[r²SCAN + SOC] Zr2Mo3Co (P63/mmc): magnetocrystalline anisotropy energy per unit volume = 0.15 MJ/m³, magnetic anisotropy ΔE = 0.095 meV per magnetic atom
[r²SCAN+rVV10 with HSE06 band edges] I-42d CuGaS2(110) on R3m GeTe(11-20) (remark: this method missed its lab check): VBO (CuGaS2 − GeTe) = -0.95 eV
[r²SCAN with HSE06 band edges] α-PbO2-type tin dioxide (Pbcn), Hf_Sn defect, in the growth regime where the defect forms most readily: E_f(q = 0, EF = E_VBM) = 0.23 eV
[DD-RSH-CAM] SiAs4Se8 (F-43m), P on Si's site: (-1/+1) CTL above the VBM = 0.70 eV, (-1/+1) CTL below the CBM = 0.30 eV
[HSE06] Bi2Te2O5(TeO3)2 (P21/c), holes (remark: The holes are so heavy that they may hop rather than move in bands, which the calculation assumes): highest power factor normalised by the relaxation time at 300 K = 5.1 ×10¹⁰ W/(m K² s), highest power factor normalised by the relaxation time at 600 K = 7.2 ×10¹⁰ W/(m K² s), highest power factor normalised by the relaxation time at 900 K = 8.9 ×10¹⁰ W/(m K² s)
[r2SCAN] In2CrF4 (I4/mmm): Curie-Weiss temperature θCW = 345 K
[r²SCAN+rVV10] film of NbAs (001) on InGaAs2 (100) [zincblende (110)]: interface dipole potential = -0.32 eV
[r2SCAN] Bi2(SeO3)3 (P21/c): hole Fröhlich coupling constant = 11.7
[r²SCAN with HSE06 band edges] La3InO6 (Cmc21), La on In's site (remark: further charges may be stable): (-2/0) CTL below the CBM = 0.55 eV
[r²SCAN+rVV10] GaYBa2Te5 (Cmc21): square root of the a-axis mean-square displacement of Ga at 298 K = 0.113 angstrom, RMS atomic displacement (Ga, b axis, 298 K) = 0.123 angstrom, u_rms of Ga along c at 298 K = 0.129 angstrom, square root of the a-axis mean-square displacement of Te at 298 K = 0.106 angstrom, RMS atomic displacement (Te, b axis, 298 K) = 0.119 angstrom, u_rms of Te along c at 298 K = 0.119 angstrom
[HSE06 + SOC] C4H6FKN2O6S (P-1), hole carriers (remark: The holes are so heavy that they may hop rather than move in bands, which the calculation assumes): highest power factor normalised by the relaxation time at 600 K = 2.6 ×10¹⁰ W/(m K² s), highest power factor normalised by the relaxation time at 900 K = 2.0 ×10¹⁰ W/(m K² s)
[r²SCAN+rVV10] C12H10Cl2HgN2O4 (P-1): vib. free energy (1000 K) = -8 meV/atom
[HSE06] Al0.2857Mg0.1429O0.5714 glass, Cr_Mg defect, site average (remark: this method missed its lab check; a learned potential made the glass; often inside a band): vertical transition level (+1 → +2) relative to the valence band maximum = -0.54 eV, +1 → +2 charge transition level below the conduction band bottom, atoms fixed in the relaxed structure of charge state +1 = 5.73 eV
[r²SCAN with HSE06 band edges] Zn2OS (I-42d), F on O's site, in the growth that favours it most: defect formation energy E^f for a mid-gap Fermi level = -0.20 eV
[r2SCAN] IrMn8Nb3 (P3m1): EFG tensor eigenvalue Vzz for Ir = -4.33 ×10²¹ V/m², iridium electric field gradient (EFG) asymmetry parameter = 0.84, magnitude of e²qQ/h at the Ir site = 85.4 MHz, highest-frequency Ir NQR line = 47.5 MHz
[r²SCAN with HSE06 band edges] M'-yttrium tantalate, Ta_Y defect: (-3/-2) CTL below the CBM = 0.12 eV
[r²SCAN shifted to the HSE06 gap] YSe2O6 (P21/c): direct absorption coefficient at 589 nm = 16 per μm
[r2SCAN] Au2HfSc (P4/mmm): EFG tensor eigenvalue Vzz for Au = -7.61 ×10²¹ V/m², gold electric field gradient (EFG) asymmetry parameter = 0.97, magnitude of e²qQ/h at the Au site = 101 MHz, highest-frequency Au NQR line = 57.7 MHz
[r²SCAN + SOC] ThNi5 (P6/mmm): orbital contribution to the Th magnetic moment with spins oriented along the c axis = -0.010 Bohr magnetons, orbital magnetic moment of thorium with spins along the a axis = -0.014 Bohr magnetons
[r2SCAN] AgCs2F6 (I4/mmm): average electron effective mass = 6.20 m_0
[r2SCAN] MnCrY2Si2C (Cm): TC = 741 K, mean-field ordering temperature = 968 K, Curie-Weiss temperature θCW = -441 K, magnon energy bandwidth = 307 meV
[r²SCAN+rVV10] film of Al6Ge5 (10-11) on CaPtF6 (01-12): W_sep = 3.19 J m⁻², interface dipole potential = -1.07 eV
[r²SCAN + SOC] Sn4CaTe5 (Immm), electrons as charge carriers (remark: The undoped crystal's own electrons and holes change the coefficient by 10 μV/K or more up to 10¹⁸ per cm³ at 600 K and up to 10¹⁹ at 900 K, and the second set's often at heavier doping and lower temperature too. Those values, of which some even have their sign reversed, hang on the gap, and on giving electrons and holes the same relaxation time. r2SCAN usually makes a gap too narrow. HSE06 gives these bands a gap of 0.40 eV): absolute Seebeck coefficient S(T = 900 K) at doping level N = 1e+18 cm⁻³ = 9 uV/K
[r2SCAN] ZnIr2Y4 (R-3m), 193Ir Mössbauer parameters: nuclear quadrupole splitting of Ir = 0.02 mm/s
[r²SCAN with HSE06 band edges] LaB3O6 (C2/c), interstitial B, in the growth that favours it most (remark: further charges may be stable): E_f(q = +3, EF = E_VBM) = -6.60 eV
[r2SCAN] La5Ni2Al (I4/mcm): spin polarization at EF = -17 %
[r2SCAN] LiSi2N3 (Cmc21): upper bound on the ideal switching field = 64.2 MV/cm
[r²SCAN + SOC] HfFeAs (Pnma): magnetocrystalline anisotropy energy per unit volume = 2.76 MJ/m³, magnetic anisotropy ΔE = 0.80 meV per magnetic atom
[r²SCAN+rVV10] HgNa2Te2 (Ibam): EFG tensor eigenvalue Vzz for Hg = 5.29 ×10²¹ V/m², mercury electric field gradient (EFG) asymmetry parameter = 0.90
[r²SCAN + SOC] manganese mononitride (P63/mmc): magnetocrystalline anisotropy energy per unit volume = 0.37 MJ/m³, magnetic anisotropy ΔE = 0.043 meV per magnetic atom
[r2SCAN] Rh3PtBi4 (P2/m): EFG tensor eigenvalue Vzz for Pt = -14.2 ×10²¹ V/m², platinum electric field gradient (EFG) asymmetry parameter = 0.01
[r2SCAN] amorphous Al0.8Zr0.2O1.6/Ge7Sn stack (remark: a learned potential made the glass; this method failed its lab check): insulator density = 3.479 g/cc, optical permittivity of the dielectric = 3.009